Computed values

## Co substituting for Al at the coincidence interface of Al3Sc(111) with N-terminated WC-type TaN(0001), lowest-energy site, one solute atom per 0.87 nm², 1:4 surface unit cell match, twist angle 0°, TaN strain -1.6% and -1.6%
r2SCAN results
remark: an idealized interface, with no sites tried inside the TaN
shortest Co-Sc distance from the solute: 2.71 Å
shortest Co-Al distance from the solute: 2.77 Å
Bader charge of the Co solute: -1.14 e
Hirshfeld magnetic moment of the Co solute: 1.38 μB
Voronoi volume of the Co solute: 16.0 Å³